DFT results

## AlN(0001) slab with three F adatoms per four first-layer Al atoms, C atom (bonded to 3 H and Si, and to Al of the surface; one of 2 alike) of intact adsorbed SiMe3Cl, coverage 1.00 × 10¹⁴ cm⁻²
PBEsol ΔSCF on r²SCAN+rVV10 geometries results
remark: its lab check passed, but had no case like this; the slab has an unscreened polarization field; the slab's own field lowers the top's lines by roughly 0.55 eV against the substrate's; at best metastable, as a reacted form is lower; a bond of the surface opens
E_B(C 1s) (adsorbate-free surface E_vac = 0, calibrated to one experimental line): 290.80 eV

## Ir(111)-(2×2) with 0.25 ML of O in fcc sites, C atom (bonded to 3 H and Al) of intact adsorbed AlMeCl2, coverage 0.98 × 10¹⁴ cm⁻²
PBEsol ΔSCF on r²SCAN+rVV10 geometries results
remark: its lab check passed, but had no case like this; at best metastable, as a reacted form is lower
C 1s BE (vs. E_F, one-point calibration to experiment): 282.87 eV

## fluorinated monoclinic HfO2(001), with 7.6 bridging F per nm², C atom (bonded to 3 F and C; C-F 1.31 to 1.42 Å, C-C 1.55 Å) of intact adsorbed hexafluoroacetylacetone (enol), coverage 0.95 per nm²
HSE06 ΔSCF on r²SCAN+rVV10 geometries results
remark: its lab check passed, but had no case like this; one of several forms of this termination; the surface is metastable, as it has a lower form; at best metastable, as a reacted form is lower
E_B(C 1s) (adsorbate-free surface E_vac = 0, calibrated to one experimental line): 298.75 eV

## bare Mo(110), C atom (bonded to H and 2 C, and to Mo of the surface; one of 2 alike) of intact adsorbed Ru(EtCp)2, coverage 0.89 per nm²
PBEsol ΔSCF on r²SCAN+rVV10 geometries results
remark: its lab check passed, but had no case like this; partly dissociated, with a bond stretched by over 18%
C 1s BE (vs. E_F, one-point calibration to experiment): 283.87 eV

## clean Si(111)-(2×2) adatom–rest-atom surface, C atom (in C2H6Al; bonded to 3 H and Al; one of 2 alike) of reacted AlMe3 (split into C2H6Al (on Si) and CH3 (on Si)), coverage 0.65 × 10¹⁴ cm⁻²
r²SCAN ΔSCF on r²SCAN+rVV10 geometries results
remark: its lab check passed, but had no case like this; the real surface's full reconstruction is left out; other products may be lower
E_B(C 1s) (adsorbate-free surface E_vac = 0, calibrated to one experimental line): 287.54 eV

## pristine tungsten (110) substrate, C atom (bonded to 3 H and N, and to W of the surface) of intact adsorbed Ta(NMe2)5, coverage 0.88 × 10¹⁴ cm⁻²
PBEsol ΔSCF on r²SCAN+rVV10 geometries results
remark: its lab check passed, but had no case like this; partly dissociated, with a bond stretched by over 18%; at best metastable, as a reacted form is lower
C 1s BE (vs. E_F, one-point calibration to experiment): 285.29 eV

## hydroxylated (-111) facet of m-ZrO2 bearing 2.3 terminal and 2.3 bridging OH groups plus 2.3 adsorbed H2O per nm², C atom (in C9H24HfN3; bonded to 3 H and N; one of 3 alike) of the adsorbed product of the step O-H* + Hf(NEtMe)4 → O-Hf(NEtMe)3* + HNEtMe, coverage 0.75 × 10¹⁴ cm⁻²
r²SCAN ΔSCF on r²SCAN+rVV10 geometries results
remark: its lab check passed, but had no case like this; the product may have lower forms
E_B(C 1s) (adsorbate-free surface E_vac = 0, calibrated to one experimental line): 290.07 eV

## pristine ruthenium (0001) substrate, C atom (in C7H9Ru; bonded to 3 C and Ru) of the adsorbed product of the step Ru(EtCp)2 → Ru(EtCp)* + EtCp*, coverage 0.99 × 10¹⁴ cm⁻²
PBEsol ΔSCF on r²SCAN+rVV10 geometries results
remark: its lab check passed, but had no case like this; the product may have lower forms
C 1s BE (vs. E_F, one-point calibration to experiment): 284.66 eV